First-principles data

HSE06-D3(BJ)//r2SCAN+rVV10 run on Sc2O3 (bixbyite), (111) surface, no adsorbates, reaction Sc(Me2amd)* + H(Me2amd)(g) → Sc(Me2amd)2* + H* (on O) (Me2amd = N,N'-dimethylacetamidinate) at a top Sc atom (originally bonded to 5 O), 1.67 nm² cell (remark: not checked against measurements; a state may be metastable) finished: energy of reaction for ligand uptake = -0.51 eV
RPBE//r2SCAN+rVV10 run on amorphous SiO2 with 1.4 free OH per nm², reaction Si(CH3COO)* + CH3COOH(g) → Si(CH3COO)2* + H* (on O) at a top Si atom (originally bonded to 4 O), 1.45 nm² cell (remark: not checked against measurements; a state may be metastable; another Si also takes a fifth neighbour, which the equation doesn't show; one patch of a glass that a learned potential made; the site is in a strained three-membered ring; the surface is metastable, as it has a lower form) finished: energy of reaction for ligand uptake = 0.12 eV
ωB97M-V//r2SCAN+rVV10 run on amorphous ZrF4, reaction ZrH3* + F* + H2(g) → ZrH4* + HF(g) at a top Zr atom (originally bonded to 6 F), 1.39 nm² cell (remark: not checked against measurements; one site of one small amorphous model) finished: energy of reaction for ligand uptake = 2.06 eV
r2SCAN+rVV10 run on fluorinated bixbyite Y2O3(111), with 3.1 F per nm², reaction Y(OCH3)2* + F* + Si(CH3)3(OCH3)(g) → Y(OCH3)3* + SiF(CH3)3(g) at a top Y atom (originally bonded to 3 O and 3 F), 1.94 nm² cell (remark: not checked against measurements) finished: energy of reaction for ligand uptake = 0.04 eV